Simulation summary

crystal & symmetry & theory & result \\
\hline
orthorhombic barium yttrium iron oxide (Ba$_{2}$YFeO$_{5}$) & Cmc2$_{1}$ & r2SCAN+U shifted to the HSE06 gap & refractive index at 589 nm (along a) 2.01; refractive index at 589 nm (along b) 1.99; refractive index at 589 nm (along c) 1.96 \\
rhombohedral Nb$_{3}$W(PO$_{4}$)$_{6}$ & R3 & r2SCAN+U shifted to the HSE06 gap & refractive index at 589 nm (across c) 1.88; refractive index at 589 nm (along c) 1.85 \\
monoclinic scandium protactinium telluride (ScPaTe$_{4}$) & P2/m & r2SCAN+rVV10 shifted to the HSE06 gap & refractive index at 589 nm (at 4° from a) 3.50; refractive index at 589 nm (along b) 4.34; refractive index at 589 nm (nearly perpendicular to the ab plane) 4.39 \\
rhombohedral strontium bismuth iodide (Sr$_{2}$BiI) & R$\bar{3}$m & r2SCAN shifted to the HSE06 gap + SOC & refractive index at 589 nm (across c) 2.85; refractive index at 589 nm (along c) 3.07 \\
orthorhombic lanthanum orthochromite & Imma & r2SCAN+U shifted to the HSE06 gap & refractive index at 589 nm (along a) 2.21; refractive index at 589 nm (along b) 2.20; refractive index at 589 nm (along c) 2.24 \\
monoclinic cesium thallium cerium telluride (Cs$_{3}$TlCe$_{2}$Te$_{6}$) & C2/m & r2SCAN+rVV10 shifted to the HSE06 gap & refractive index at 589 nm (along b) 2.56; refractive index at 589 nm (along a) 2.60; refractive index at 589 nm (perpendicular to the ab plane) 2.75 \\
monoclinic Li$_{2}$HPO$_{3}$·H$_{2}$O & P2$_{1}$/c & r2SCAN+rVV10 shifted to the HSE06 gap & refractive index at 589 nm (at 36° from c) 1.54; refractive index at 589 nm (along b) 1.54; refractive index at 589 nm (at 32° from a) 1.56 \\
trigonal lithium lanthanum antimonide (Li$_{3}$LaSb$_{2}$) & P$\bar{3}$m1 & r2SCAN shifted to the HSE06 gap & refractive index at 589 nm (across c) 4.13; refractive index at 589 nm (along c) 3.37 \\
orthorhombic rubidium calcium lead fluoride (RbCaPbF$_{7}$) & Cmcm & r2SCAN shifted to the HSE06 gap & refractive index at 589 nm (along a) 1.52; refractive index at 589 nm (along b) 1.51; refractive index at 589 nm (along c) 1.49 \\
orthorhombic silver cobalt protactinium oxide (AgCoPaO$_{4}$) & Imma & r2SCAN+U shifted to the HSE06 gap & refractive index at 589 nm (along a) 2.10; refractive index at 589 nm (along b) 2.29; refractive index at 589 nm (along c) 2.25 \\
monoclinic rubidium cadmium oxide (Rb$_{2}$Cd$_{2}$O$_{3}$) & P2$_{1}$/c & r2SCAN shifted to the HSE06 gap & refractive index at 589 nm (at 54° from c) 2.21; refractive index at 589 nm (at 28° from a) 2.27; refractive index at 589 nm (along b) 2.33 \\
triclinic C$_{12}$H$_{22}$CoO$_{6}$ & P$\bar{1}$ & r2SCAN+rVV10 shifted to the HSE06 gap & refractive index at 589 nm (at 36° from b) 1.50; refractive index at 589 nm (at 52° from c) 1.68; refractive index at 589 nm (at 43° from a) 1.73 \\
monoclinic Ba$_{6}$Sb$_{3}$As & P2$_{1}$/c & r2SCAN+rVV10 shifted to the HSE06 gap & refractive index at 589 nm (along a) 3.72; refractive index at 589 nm (perpendicular to the ab plane) 3.86; refractive index at 589 nm (along b) 3.97 \\
C18H20CuN4O6 & P-1 & r2SCAN+rVV10 shifted to the HSE06 gap & refractive index at 589 nm (at 31° from b) 1.56; refractive index at 589 nm (at 32° from c) 1.76; refractive index at 589 nm (at 45° from a) 2.00 \\
orthorhombic barium silver scandium selenide (BaAgScSe$_{3}$) & Cmcm & r2SCAN+rVV10 shifted to the HSE06 gap & refractive index at 589 nm (along a) 3.06; refractive index at 589 nm (along b) 2.88; refractive index at 589 nm (along c) 3.07 \\
monoclinic TeAt$_{3}$ & C2/m & r2SCAN+rVV10 shifted to the HSE06 gap & refractive index at 589 nm (at 39° from a) 3.26; refractive index at 589 nm (at 29° from c) 5.04; refractive index at 589 nm (along b) 8.87 \\
triclinic C$_{15}$H$_{16}$F$_{3}$NO$_{4}$ & P$\bar{1}$ & r2SCAN+rVV10 shifted to the HSE06 gap & refractive index at 589 nm (at 28° from a) 1.50; refractive index at 589 nm (at 14° from c) 1.74; refractive index at 589 nm (at 37° from b) 2.04 \\
Cs3Y2(NH2)9 & R-3c & r2SCAN shifted to the HSE06 gap & refractive index at 589 nm (across c) 1.74; refractive index at 589 nm (along c) 1.73 \\
monoclinic potassium calcium neptunium oxide (K$_{2}$Ca$_{2}$NpO$_{6}$) & C2/m & r2SCAN shifted to the HSE06 gap & refractive index at 589 nm (perpendicular to the ab plane) 1.73; refractive index at 589 nm (along a) 1.82; refractive index at 589 nm (along b) 1.84 \\
monoclinic C$_{4}$H$_{18}$CaCl$_{2}$O$_{8}$ & C2/c & r2SCAN+rVV10 shifted to the HSE06 gap & refractive index at 589 nm (at 19° from a) 1.57; refractive index at 589 nm (along b) 1.57; refractive index at 589 nm (at 15° from c) 1.60 \\
tetragonal rubidium barium tin telluride (Rb$_{2}$BaSnTe$_{4}$) & I$\bar{4}$2m & r2SCAN+rVV10 shifted to the HSE06 gap & refractive index at 589 nm (across c) 2.86; refractive index at 589 nm (along c) 2.94 \\
In2ZrF11 & Ibam & r2SCAN shifted to the HSE06 gap & refractive index at 589 nm (along a) 1.58; refractive index at 589 nm (along b) 1.87; refractive index at 589 nm (along c) 1.49 \\
orthorhombic strontium tantalum oxide (Sr$_{4}$Ta$_{2}$O$_{9}$) & Pbcn & r2SCAN shifted to the HSE06 gap & refractive index at 589 nm (along a) 1.93; refractive index at 589 nm (along b) 1.94; refractive index at 589 nm (along c) 1.86 \\
orthorhombic cesium potassium lead chloride (CsK$_{2}$PbCl$_{5}$) & Immm & r2SCAN+rVV10 shifted to the HSE06 gap & refractive index at 589 nm (along a) 1.82; refractive index at 589 nm (along b) 1.72; refractive index at 589 nm (along c) 1.75 \\
monoclinic C$_{5}$H$_{3}$N$_{3}$OS & C2/c & r2SCAN+rVV10 shifted to the HSE06 gap & refractive index at 589 nm (nearly perpendicular to the bc plane) 1.55; refractive index at 589 nm (along b) 2.05; refractive index at 589 nm (at 3° from c) 2.35 \\
monoclinic sodium thallium manganese oxide (Na$_{2}$TlMnO$_{4}$) & P2/m & r2SCAN+U shifted to the HSE06 gap & refractive index at 589 nm (at 33° from c) 2.01; refractive index at 589 nm (along b) 2.13; refractive index at 589 nm (at 16° from a) 2.33 \\
monoclinic Rb$_{2}$Ni$_{2}$TeO$_{6}$ & C2/m & r2SCAN+U shifted to the HSE06 gap & refractive index at 589 nm (perpendicular to the ab plane) 1.80; refractive index at 589 nm (along a) 1.89; refractive index at 589 nm (along b) 1.89 \\
orthorhombic CHAgO$_{2}$ & Pccn & r2SCAN+rVV10 shifted to the HSE06 gap & refractive index at 589 nm (along a) 1.78; refractive index at 589 nm (along b) 1.92; refractive index at 589 nm (along c) 1.81 \\
monoclinic scandium nickel bismuth antimonide (Sc$_{2}$Ni$_{2}$BiSb) & Pm & r2SCAN shifted to the HSE06 gap + SOC & refractive index at 589 nm (perpendicular to the bc plane) 4.57; refractive index at 589 nm (along b) 4.67; refractive index at 589 nm (along c) 4.65 \\
tetragonal zinc tin sulfide (Zn$_{2}$SnS$_{4}$) & I$\bar{4}$2m & r2SCAN shifted to the HSE06 gap & refractive index at 589 nm (across c) 2.51; refractive index at 589 nm (along c) 2.50 \\
rhombohedral rubidium lanthanum indium chloride (RbLaIn$_{2}$Cl$_{6}$) & R3 & r2SCAN+rVV10 shifted to the HSE06 gap & refractive index at 589 nm (across c) 1.92; refractive index at 589 nm (along c) 1.91 \\
orthorhombic barium strontium uranium oxide (BaSr$_{4}$U$_{3}$O$_{14}$) & Cmce & r2SCAN shifted to the HSE06 gap + SOC & refractive index at 589 nm (along a) 1.98; refractive index at 589 nm (along b) 1.99; refractive index at 589 nm (along c) 1.99 \\